First-principles data

Task: estimate the r²SCAN result for NdNiGa4 (space group #63) (remark: 4f moments left out).
Answer: magnetic moment per atom 0.00 Bohr magnetons per atom

Q: What does r²SCAN give for PbMg7Zn56O64 (space group #8)?
A: The magnetic moment per atom is 0.00 Bohr magnetons per atom.

Q: What does r²SCAN give for Nb2Se (space group #12)?
A: The magnetic moment per atom is 0.00 Bohr magnetons per atom.

Q: What does r2SCAN+rVV10 give for Pr2MgSb4 (space group #115) (remark: 4f moments left out)?
A: The magnetic moment per atom is 0.00 Bohr magnetons per atom.